At the r²SCAN+SOC level, a neutral Mg vacancy in BaMgAg (I4/mmm) (30-atom cell) shows a density of states within about 0.4 eV of the Fermi level of 0.706 states/eV per atom.

At the r²SCAN level, palladium replacing iron (Pd$_{\mathrm{Fe}}$) in Heusler FeCo$_2$Si (substituted fraction x = 1/8) shows a density of states within about 0.4 eV of the Fermi level of 0.283 states/eV per atom, a spin polarisation near the Fermi level of 5.91 % and a largest spin moment on one atom of 3.119 μB.

At the r²SCAN level, iridium replacing cobalt (Ir$_{\mathrm{Co}}$) in CoRu$_{10}$Mo (R$\bar{3}$) (substituted fraction x = 1/4) shows a density of states within about 0.4 eV of the Fermi level of 1.053 states/eV per atom.

At the GGA-PBEsol level, Pd$_4$YSb$_2$ (P4$_2$/mnm) shows a density of states within about 0.4 eV of the Fermi level of 0.475 states/eV per atom, a shear modulus (Hill average) of 38.13 GPa, a Young's modulus (Hill average) of 104.7 GPa, an elastic constant C11 of 159.4 GPa, an elastic constant C12 of 126.7 GPa and an elastic constant C13 of 113.5 GPa.

At the r²SCAN+SOC level, a neutral vacancy on the nitrogen sublattice (V$_{\mathrm{N}}$) (next to 3 Sc and 3 Zr) in Sn$_2$ZrSc$_3$N$_2$ (P3m1) (32-atom simulation cell) shows a density of states within about 0.4 eV of the Fermi level of 0.422 states/eV per atom.

At the r²SCAN level, a neutral aluminum-on-gold antisite defect (Al$_{\mathrm{Au}}$) in AlAg$_7$Au$_3$ (P3) (33-atom simulation cell) shows a density of states within about 0.4 eV of the Fermi level of 0.284 states/eV per atom.

According to BEEF-vdW, copper replacing iron (Cu$_{\mathrm{Fe}}$) in CoFe$_3$Nb$_2$ (P6$_3$/mmc) (substituted fraction x = 1/18) has a density of states within about 0.4 eV of the Fermi level of 1.357 states/eV per atom, a spin polarisation near the Fermi level of -6.88 %, a net spin moment of the cell of 31.56 μB and a largest spin moment on one atom of 1.840 μB.

At the r²SCAN+SOC level, a neutral magnesium-on-gold antisite defect (Mg$_{\mathrm{Au}}$) in BiAu$_2$Mg (P4/mmm) (32-atom simulation cell) (remark: doubtful) shows a density of states within about 0.4 eV of the Fermi level of 0.326 states/eV per atom.

At the HISS level, hafnium replacing zirconium (Hf$_{\mathrm{Zr}}$) (15-fold site) in CoZr$_2$Ge$_2$ (C2/m) (8.33% Hf-doped) shows a density of states within about 0.4 eV of the Fermi level of 0.377 states/eV per atom.

At the HSE level, CoCuIn3 (P3m1) shows a density of states within about 0.4 eV of the Fermi level of 0.310 states/eV per atom.

At the TM level, Sc2Ni3Ge (P63/mmc) shows a density of states within about 0.4 eV of the Fermi level of 0.616 states/eV per atom.

At the r²SCAN+D3(BJ) level, CuPd$_2$CaSrGe$_3$ (P1) shows a density of states within about 0.4 eV of the Fermi level of 0.507 states/eV per atom.

At the r²SCAN level, Hf$_2$MgC (P6$_3$/mmc) shows a density of states within about 0.4 eV of the Fermi level of 0.584 states/eV per atom.

According to HSE12s, Cu$_2$Rh$_7$Sr$_3$ (C2/m) has a density of states within about 0.4 eV of the Fermi level of 0.597 states/eV per atom.

At the HSE level, strontium replacing barium (Sr$_{\mathrm{Ba}}$) (12-fold site) in Ba$_4$As (R$\bar{3}$m) (substituted fraction x = 1/28) shows a density of states within about 0.4 eV of the Fermi level of 0.870 states/eV per atom.

According to HSE, zirconium replacing scandium (Zr$_{\mathrm{Sc}}$) (5-fold site) in Sc$_5$Te$_3$ (P6$_3$/mcm) (substituted fraction x = 1/20) has a density of states within about 0.4 eV of the Fermi level of 0.639 states/eV per atom.

According to r²SCAN+rVV10, mercury replacing gallium (Hg$_{\mathrm{Ga}}$) (site 2 of 3) in Ga$_6$Fe$_6$Sc (C2/m) (substituted fraction x = 1/12) has a density of states within about 0.4 eV of the Fermi level of 0.487 states/eV per atom, a spin polarisation near the Fermi level of -3.97 %, a net spin moment of the cell of 25.6 μB and a largest spin moment on one atom of 2.502 μB.

According to SOGGA, Au substituting for Ta in AlB2-type TaB2 (P6/mmm) (1 in 24) has a density of states within about 0.4 eV of the Fermi level of 0.303 states/eV per atom.

According to DFT-LDA, silicon replacing germanium (Si$_{\mathrm{Ge}}$) (site 1 of 3) in AlZn$_3$La$_2$Ge$_4$ (C222) (substituted fraction x = 1/12) has a density of states within about 0.4 eV of the Fermi level of 0.422 states/eV per atom.

According to r²SCAN+rVV10, Cs2MoBr6 (Fm-3m) has a density of states within about 0.4 eV of the Fermi level of 0.429 states/eV per atom, a spin polarisation near the Fermi level of 99.86 % and a largest spin moment on one atom of 1.705 μB.

At the rev-vdW-DF2 level, a neutral Se vacancy (site 2 of 7) in TaW3SSe7 (Pm) (24-atom cell) shows a density of states within about 0.4 eV of the Fermi level of 0.222 states/eV per atom.

At the HSE level, a neutral vacancy on the cobalt sublattice (V$_{\mathrm{Co}}$) in CoNb$_4$As (P4/mcc) (24-atom simulation cell) shows a density of states within about 0.4 eV of the Fermi level of 0.599 states/eV per atom.

At the HSE level, InAl5N5As (P3m1) shows a density of states within about 0.4 eV of the Fermi level of 0.082 states/eV per atom.

According to OFR2, magnesium replacing titanium (Mg$_{\mathrm{Ti}}$) in L12 Pt$_3$Ti (Pm$\bar{3}$m) (substituted fraction x = 1/8) (remark: doubtful) has a density of states within about 0.4 eV of the Fermi level of 0.426 states/eV per atom.

According to GGA-PBEsol, nickel replacing rhodium (Ni$_{\mathrm{Rh}}$) in PtRhGe (F$\bar{4}$3m) (substituted fraction x = 1/8) has a density of states within about 0.4 eV of the Fermi level of 0.327 states/eV per atom.

At the HSE level, La4Al2O (I4/mmm) shows a density of states within about 0.4 eV of the Fermi level of 0.615 states/eV per atom.

According to OFR2, a neutral vacancy on the manganese sublattice (V$_{\mathrm{Mn}}$) (site 1 of 2) in Mn$_2$Nb Laves phase (36-atom simulation cell) has a density of states within about 0.4 eV of the Fermi level of 1.379 states/eV per atom.

At the HSEsol level, selenium replacing tellurium (Se$_{\mathrm{Te}}$) in NiHf$_6$Te$_2$ (P31m) (substituted fraction x = 1/6) shows a density of states within about 0.4 eV of the Fermi level of 0.460 states/eV per atom.

At the HISS level, TaMgSrBaO$_6$ (F$\bar{4}$3m) shows a density of states within about 0.4 eV of the Fermi level of 0.490 states/eV per atom.

At the DFT-LDA level, a neutral tin-on-calcium antisite defect (Sn$_{\mathrm{Ca}}$) in Sn$_2$In$_3$CoCa$_3$ (P$\bar{6}$2m) (27-atom simulation cell) shows a density of states within about 0.4 eV of the Fermi level of 0.437 states/eV per atom.

According to r²SCAN, MnCu$_3$La$_2$Ge$_4$ (P$\bar{4}$m2) has a density of states within about 0.4 eV of the Fermi level of 0.296 states/eV per atom, a spin polarisation near the Fermi level of 14.92 % and a largest spin moment on one atom of 3.955 μB.

At the r²SCAN+D3(BJ)-ATM level, B1 ZrN shows a density of states within about 0.4 eV of the Fermi level of 0.311 states/eV per atom.